Calculated properties

With r2SCAN+rVV10, we obtain for Sr5PbSe6 (space group No. 12) an average Bader volume of Sr of 19.5 Å3, an average Bader volume of Pb of 26.2 Å3 and an average Bader volume of Se of 39.8 Å3.
With DFT (r2SCAN), we obtain for Ta5Nb7 (space group No. 65) an average Bader volume of Ta of 18.7 Å3 and an average Bader volume of Nb of 17.5 Å3.
Calculations on CaMgZn (space group No. 63) with DFT (r2SCAN) yield an average Bader volume of Ca of 16.6 Å3, an average Bader volume of Mg of 14.0 Å3 and an average Bader volume of Zn of 42.9 Å3.
With DFT (r2SCAN), we obtain for LiZr2N3 (space group No. 71) an average Bader volume of Li of 3.3 Å3, an average Bader volume of Zr of 10.7 Å3 and an average Bader volume of N of 15.2 Å3.
Calculations on Na3Cu2O4 (space group No. 14) with DFT (r2SCAN) yield an average Bader volume of Na of 8.7 Å3, an average Bader volume of Cu of 13.6 Å3 and an average Bader volume of O of 16.2 Å3.
Calculations on YRhSb (space group No. 62) with DFT (r2SCAN) yield an average Bader volume of Y of 15.6 Å3, an average Bader volume of Rh of 23.0 Å3 and an average Bader volume of Sb of 25.0 Å3.
With DFT (r2SCAN), we obtain for Ca2ScZn3 (space group No. 65) an average Bader volume of Ca of 15.0 Å3, an average Bader volume of Sc of 13.3 Å3 and an average Bader volume of Zn of 29.8 Å3.
With DFT (r2SCAN), we obtain for Pr4Si2O7Se3 (space group No. 141) an average Bader volume of Pr of 18.0 Å3, an average Bader volume of Si of 2.8 Å3, an average Bader volume of O of 14.3 Å3 and an average Bader volume of Se of 31.4 Å3.
With r2SCAN+rVV10, we obtain for In2AlF5 (space group No. 63) an average Bader volume of In of 29.5 Å3, an average Bader volume of Al of 3.0 Å3 and an average Bader volume of F of 14.6 Å3.
With DFT (r2SCAN), we obtain for Y4CuS2 (space group No. 63) an average Bader volume of Y of 18.9 Å3, an average Bader volume of Cu of 36.0 Å3 and an average Bader volume of S of 27.0 Å3.
Calculations on Pd4CuIn3 (space group No. 123) with DFT (r2SCAN) yield an average Bader volume of Pd of 17.8 Å3, an average Bader volume of Cu of 12.0 Å3 and an average Bader volume of In of 15.8 Å3.
With DFT (r2SCAN), we obtain for C15 NbBe2 an average Bader volume of Nb of 16.5 Å3 and an average Bader volume of Be of 9.1 Å3.
Calculations on Mg3RhIn (space group No. 12) with DFT (r2SCAN) yield an average Bader volume of Mg of 7.7 Å3, an average Bader volume of Rh of 38.5 Å3 and an average Bader volume of In of 39.7 Å3.
With DFT (r2SCAN), we obtain for MgIr4B4 (space group No. 86) an average Bader volume of Mg of 6.4 Å3, an average Bader volume of Ir of 19.1 Å3 and an average Bader volume of B of 7.7 Å3.
With r2SCAN+rVV10, we obtain for Au2O(TeO3)2 (space group No. 32) an average Bader volume of Au of 16.8 Å3, an average Bader volume of Te of 17.8 Å3 and an average Bader volume of O of 13.3 Å3.
Calculations on BaLaPd2 (space group P21/m) with DFT (r2SCAN) yield an average Bader volume of Ba of 29.1 Å3, an average Bader volume of La of 23.8 Å3 and an average Bader volume of Pd of 30.0 Å3.
With r2SCAN+rVV10, we obtain for GdAuSnTe3 (space group No. 63) an average Bader volume of Gd of 18.2 Å3, an average Bader volume of Au of 24.9 Å3, an average Bader volume of Sn of 25.4 Å3 and an average Bader volume of Te of 35.1 Å3.
With r2SCAN+rVV10, we obtain for Sn2PoS6 (space group No. 162) an average Bader volume of Sn of 14.7 Å3, an average Bader volume of Po of 20.8 Å3 and an average Bader volume of S of 28.3 Å3.
With DFT (r2SCAN), we obtain for GeTa(PO4)3 (space group No. 161) an average Bader volume of Ge of 5.7 Å3, an average Bader volume of Ta of 8.8 Å3, an average Bader volume of P of 2.7 Å3 and an average Bader volume of O of 15.9 Å3.
With DFT (r2SCAN), we obtain for Cu3Ag (space group No. 11) an average Bader volume of Cu of 12.0 Å3 and an average Bader volume of Ag of 15.9 Å3.
With DFT (r2SCAN), we obtain for Na3CrN3 (space group Cmc21) an average Bader volume of Na of 9.0 Å3, an average Bader volume of Cr of 8.0 Å3 and an average Bader volume of N of 20.3 Å3.
With DFT (r2SCAN), we obtain for Mg2NiIrAs2 (space group No. 72) an average Bader volume of Mg of 6.0 Å3, an average Bader volume of Ni of 12.9 Å3, an average Bader volume of Ir of 21.2 Å3 and an average Bader volume of As of 25.8 Å3.
With DFT (r2SCAN), we obtain for Ba2SrSi6 (space group No. 191) an average Bader volume of Ba of 27.0 Å3, an average Bader volume of Sr of 20.7 Å3 and an average Bader volume of Si of 24.1 Å3.
With DFT (r2SCAN), we obtain for La6Mg5Sn (space group No. 65) an average Bader volume of La of 31.1 Å3, an average Bader volume of Mg of 29.2 Å3 and an average Bader volume of Sn of 43.6 Å3.
Calculations on MnGe5Cl12 (space group No. 12) with r2SCAN+U+rVV10 yield an average Bader volume of Mn of 11.4 Å3, an average Bader volume of Ge of 16.3 Å3 and an average Bader volume of Cl of 29.5 Å3.
Calculations on Bi6SbO12 (space group No. 148) with DFT (r2SCAN) yield an average Bader volume of Bi of 18.2 Å3, an average Bader volume of Sb of 9.2 Å3 and an average Bader volume of O of 14.3 Å3.
Calculations on Sc2Mg2Pd (space group No. 139) with DFT (r2SCAN) yield an average Bader volume of Sc of 14.0 Å3, an average Bader volume of Mg of 24.2 Å3 and an average Bader volume of Pd of 29.2 Å3.
With r2SCAN+rVV10, we obtain for C10H12O4 (space group No. 4) an average Bader volume of C of 7.3 Å3, an average Bader volume of H of 6.5 Å3 and an average Bader volume of O of 16.9 Å3.
With DFT (r2SCAN), we obtain for Ag2AuPS4 (space group Fmm2) an average Bader volume of Ag of 21.3 Å3, an average Bader volume of Au of 27.3 Å3, an average Bader volume of P of 11.2 Å3 and an average Bader volume of S of 24.3 Å3.
Calculations on Na2Cu2NpTe4 (space group P-1) with r2SCAN+rVV10 yield an average Bader volume of Na of 10.6 Å3, an average Bader volume of Cu of 15.6 Å3, an average Bader volume of Np of 21.6 Å3 and an average Bader volume of Te of 42.4 Å3.
Calculations on Ra4PoI5 (space group No. 71) with r2SCAN+rVV10 yield an average Bader volume of Ra of 35.8 Å3, an average Bader volume of Po of 62.2 Å3 and an average Bader volume of I of 57.7 Å3.
Calculations on Gd3Au7Sn3 (space group No. 176) with DFT (r2SCAN) yield an average Bader volume of Gd of 17.2 Å3, an average Bader volume of Au of 23.1 Å3 and an average Bader volume of Sn of 22.4 Å3.